Computed values

optB88-vdW//rev-vdW-DF2 gives Al(CH3)Cl2* → AlCl2* + CH3* on Rh(111) (remark: this method puts whole depositions too far uphill) a reaction energy (each species adsorbed separately) of -0.01 eV.
rev-vdW-DF2 gives the Nb(CH$_3$NCH$_2$)* → Nb* + CH$_3$NCH$_2$* step on silicon-terminated NbSi$_2$(10$\bar{1}$2) (remark: this method puts whole depositions too far uphill; the surface itself rearranges) a reaction energy (each species adsorbed separately) of 0.29 eV.
r2SCAN+rVV10 predicts that the reaction Mo(CO)6 → MoC6O6* (in which the surface's Si-O bond parts) on dried non-crystalline SiO$_2$ featuring exposed, strained Si sites and free OH groups at an areal density of 1.4 nm⁻² (1.45 nm² cell) (remark: not checked against measurements; one patch of a glass that a learned potential made; the slab has a lower form) has a reaction energy (from the separated reactants to the adsorbed products) of -0.35 eV.
r2SCAN+rVV10//rev-vdW-DF2 predicts that the decomposition of surface-bound CH$_3$CHCHCH$_2$ to surface-bound CH$_2$CHCHCH$_2$ and hydrogen adatom on Ru(10$\bar{1}$5) (remark: not checked against measurements) has a reaction energy (each species adsorbed separately) of -0.68 eV.
r2SCAN+rVV10//rev-vdW-DF2 predicts that splitting of chemisorbed AlBr$_3$ into adsorbed AlBr$_2$ and a bromine adatom on Al-terminated Al$_3$Ti(110) (remark: this method puts whole depositions too far uphill) has a reaction energy (each species adsorbed separately) of 0.07 eV.
optB88-vdW//rev-vdW-DF2 predicts that Pt(CH$_2$CHCH$_2$)* → Pt* + CH$_2$CHCH$_2$* on the Si-terminated PtSi(011) surface (b < a < c) (remark: this method puts whole depositions too far uphill) has a reaction energy (each species adsorbed separately) of 0.36 eV.
r2SCAN+rVV10//rev-vdW-DF2 predicts that splitting of chemisorbed SiClF$_2$ into adsorbed SiClF and a fluorine adatom on Si-terminated Mo$_5$Si$_3$(110) (remark: not checked against measurements) has a reaction energy (each species adsorbed separately) of 0.15 eV.
RPBE//rev-vdW-DF2 gives the surface step cyclo[CH(SiI)CHCHCHCH]* → (Cp)* + SiI* on the Si-terminated C54-TiSi$_2$(111) surface (remark: not checked against measurements; the surface itself rearranges) a reaction energy (each species adsorbed separately) of -0.08 eV.
rev-vdW-DF2 on r2SCAN+rVV10 geometries gives the reaction Si-H + H2S → Si-SH + H2 of one molecule with one Si-H bond in hydrogenated amorphous silicon carbonitride (SiCN:H) with 39% H (modelled as Si36N22C28H54) (at one 1.49 Å bond picked as typical, with the attacked Si bonded to H at 1.49, N at 1.73, N at 1.78 and C at 1.95 Å, and the leaving H to 1 Si) (remark: the same calculation in r2SCAN+rVV10 missed its lab check on reaction energies; the glass is a bond-switching model) a reaction energy (from the free gas and the empty glass, with the by-product removed to the gas, negative if favourable) of -0.07 eV.
RPBE//rev-vdW-DF2 predicts that WCl$_5$* + BH$_2$* → WCl$_4$* + BH$_2$Cl* on W(110) (remark: this method puts whole depositions too far uphill) has a reaction energy (each species adsorbed separately) of -0.01 eV.
rev-vdW-DF2 predicts that the reaction Me-amd* → CH3NC(CH3)NCH2* + H* on Al-terminated RuAl(100) (Me-amd: N,N'-dimethylacetamidinate) (remark: not checked against measurements) has a reaction energy (each species adsorbed separately) of 0.43 eV.
rev-vdW-DF2 gives ligand dissociation AlH$_2$(N(CH$_3$)$_3$)* → AlH$_2$* + N(CH$_3$)$_3$* on the Al/Co-terminated (110) facet of CoAl (remark: this method puts whole depositions too far uphill) a reaction energy (each species adsorbed separately) of 0.27 eV.
RPBE//r2SCAN+rVV10 gives the etch step *Au + *Br → AuBr(g) (the Au is an adatom, and takes Br from the terrace) on Au(111) with 0.9 Br per nm² on its terrace (1.16 nm² cell) (remark: not checked against measurements; another form of the site takes a further ligand with no barrier) a reaction energy (to the separated products) of 0.88 eV and a reaction energy (to the adsorbed products, before desorption) of -0.32 eV.
rev-vdW-DF2 on r2SCAN+rVV10 geometries gives the reaction B-N + NH3 → B-NH2 + H-N of one molecule with one B-N bond in trigonally bonded (sp²) a-BN (mean over 3 typical bonds) (remark: the same calculation in r2SCAN+rVV10 missed its lab check on reaction energies; the glass is a bond-switching model; at some sites the attacked bond doesn't fully break) a reaction energy (from the free gas and the empty glass, negative if favourable) of -0.06 eV.
rev-vdW-DF2//r2SCAN+rVV10 gives the reaction C5H13O3Si* + H* → C5H14O3Si at a full inhibitor layer of trimethoxy(propyl)silane (bound by Si(nPr)(OMe)3 + H* → SiC5H13O2* + CH4O; 2.5 per nm²) on amorphous HfO$_2$ with 6.7 OH/nm² (1.19 nm² cell) (remark: r2SCAN+rVV10 missed its lab check on layers' densities and losses; one patch of a glass that a learned potential made) a reaction energy (to the adsorbed products) of 0.99 eV, a reaction energy (to the separated products) of 1.91 eV and a desorption energy of the gaseous product of 0.92 eV.
rev-vdW-DF2 gives the reaction cyclo[C(CH2CH3)CH2CH2CHCH]* → EtCpH* + H* on Ru/Si-terminated CsCl-type RuSi(110) (EtCpH: 1-ethylcyclopentadiene) (remark: not checked against measurements) a reaction energy (each species adsorbed separately) of -0.02 eV.
rev-vdW-DF2 gives the elementary step SiF$_3$N(CH$_3$)$_2$* → SiF$_2$N(CH$_3$)$_2$* + F* on the Ni-terminated (100) surface of δ-Ni$_2$Si (axes b < a < c) (remark: not checked against measurements) a reaction energy (each species adsorbed separately) of -0.13 eV.
rev-vdW-DF2 gives the reaction Ir(EtCp)(CO)2* + O* → Ir(CO)2* + cyclo[C(CH2CH3)(O)CHCHCHCH]* on Ir(111) (remark: this method puts whole depositions too far uphill) a reaction energy (each species adsorbed separately) of 0.21 eV.
rev-vdW-DF2//r2SCAN+rVV10 predicts that the reaction Mo(PhEt)2 → C16H19Mo* + H* (by C-H scission; Mo(PhEt)2 = bis(ethylbenzene)molybdenum) at a full inhibitor layer of trimethoxy(propyl)silane (bound by Si(nPr)(OMe)3 → SiC5H13O2* + CH2O* + ½ H2; 2.0 per nm²) on clean (110) facet of Mo (1.54 nm² cell) (remark: not checked against measurements) has a reaction energy (from the separated reactants to the adsorbed products) of -0.49 eV.
rev-vdW-DF2 predicts that the reaction Si2H6* → 2 SiH3* on Si-terminated NiSi2(111) precovered with 3.3 acac per nm² (1.54 nm² cell, acac: acetylacetonate) (remark: not checked against measurements) has a reaction energy (each species adsorbed separately) of -0.74 eV.
r2SCAN+rVV10//rev-vdW-DF2 predicts that splitting of chemisorbed Al(CH$_3$O)Cl$_2$ into adsorbed Al(CH$_3$O)Cl and a chlorine adatom on Al-terminated Al$_3$Ta(110) (remark: this method puts whole depositions too far uphill) has a reaction energy (each species adsorbed separately) of 0.65 eV.
r2SCAN+rVV10//rev-vdW-DF2 predicts that the decomposition of surface-bound ZnCl$_2$ to surface-bound ZnCl and chlorine adatom on Ni(111) (remark: this method puts whole depositions too far uphill) has a reaction energy (each species adsorbed separately) of -0.48 eV.
rev-vdW-DF2//r2SCAN+rVV10 predicts that the reaction BuSH → SBu* + H* (by S-H scission; BuSH = butanethiol) on NiSi(010) (bare, space group Pnma, shortest axis b) (1.13 nm² cell) (remark: not checked against measurements; the slab has a lower form) has a reaction energy (from the separated reactants to the adsorbed products) of -2.16 eV.
optB88-vdW//r2SCAN+rVV10 predicts that the reaction 2 C6H5S* → (C6H5S)2 at a full inhibitor layer of benzenethiol (bound by PhSH → C6H5S* + ½ H2; 5.4 per nm²) on clean (111) facet of Cu (1.48 nm² cell) (remark: r2SCAN+rVV10 missed its lab check on layers' densities and losses) has a reaction energy (to the separated products) of 2.14 eV.
rev-vdW-DF2 gives the reaction AlH(CH3)2I* + TiI3* → Ti(CH3)I3* + AlH(CH3)I* on Al-terminated γ-TiAl(110) (remark: this method puts whole depositions too far uphill; an adsorbate has partly split) a reaction energy (each species adsorbed separately) of -0.19 eV.
rev-vdW-DF2//r2SCAN+rVV10 gives the reaction Hf(NMe2)4 → HfC8H24N4(H2)* (in which the surface's O-H bond parts, with what it took from the surface in brackets; Hf(NMe2)4 = tetrakis(dimethylamido)hafnium) on a-WO$_3$ with 4.1 OH/nm² (W native oxide model) (1.46 nm² cell) (remark: not checked against measurements; one patch of a glass that a learned potential made) a reaction energy (from the separated reactants to the adsorbed products) of -3.10 eV.
rev-vdW-DF2//r2SCAN+rVV10 gives the etch step H(g) → H (on its neighbour Si), with none of the surface's bonds parted (the first reaction of H• near the Si-Si back bond of (*Si)2SiH2; once the site has reacted with 1 H2) on H-terminated Si(100)-(2×1), one H per dimer atom (1.18 nm² cell) (remark: not checked against measurements) a reaction energy (from the separated reactants to the product) of -0.94 eV.
HSE06-D3(BJ)//r2SCAN+rVV10 predicts that the reaction N-H* + SiHCl3 → N-SiHCl2* + HCl on a-Si$_2$N$_2$O with mixed termination (1.7 NH$_2$ + 3.4 OH + 3.4 NH per nm²) (1.18 nm² cell) (remark: not checked against measurements; its edge-sharing tetrahedra may be unusually reactive; one patch of a glass that a learned potential made; the product isn't quite the equation's; the slab has a lower form) has a reaction energy (from the separated reactants to the separated products) of -0.13 eV.
rev-vdW-DF2 gives the elementary step CH$_2$C* → CHC* + H* at the Al/Ni-terminated (110) surface of NiAl (remark: not checked against measurements) a reaction energy (each species adsorbed separately) of 0.18 eV.
rev-vdW-DF2 gives splitting of chemisorbed SiH$_3$I into adsorbed SiH$_2$I and a hydrogen adatom on Si-terminated Mo$_3$Si(110) (remark: not checked against measurements) a reaction energy (each species adsorbed separately) of 0.28 eV.
RPBE//r2SCAN+rVV10 gives the reaction N-H* + RuO4 → N-RuO3(OH)* on TiN(111), with a full layer of NH in the places of the next N (0.93 nm² cell) (remark: not checked against measurements; a structure isn't fully relaxed; other bonds change too) a reaction energy (from the separated reactants to the adsorbed products, with the surface annealed) of -1.79 eV.
ωB97M-V//r2SCAN+rVV10 gives the reaction Ga(CH3)3(g) + H* → Ga(CH3)2* + CH4(g) (exchange with a surface group; the molecule's C atom bonds to the surface group's H atom, and the rest of the molecule stays on the surface) at a surface N adatom on H-covered GaN(0001)-(2×2) surface with N adatoms (1.05 nm² cell) (remark: not checked against measurements) a reaction energy (from the separated reactants to the separated products) of -0.87 eV, a reaction energy (from the separated reactants to the adsorbed products, before desorption) of -1.18 eV and a desorption energy of the gaseous product of 0.30 eV.